DFT results

Within ωB97X-D3(BJ), the gas-phase protolysis Ga(CH3)3 + CH3CH(CH3)OH → Ga(CH3CH(CH3)O)(CH3)2 + CH4 is found to have a length of the newly formed Ga–O bond in the first product of 1.80 Å, a Mayer bond order of the first product's new gallium–oxygen bond of 1.02, a Ga Hirshfeld charge (first product) of 0.55 e, a d(H–C) of the new bond in the second product of 1.10 Å and a MBO of the newly formed H–C bond in product 2 of 1.00.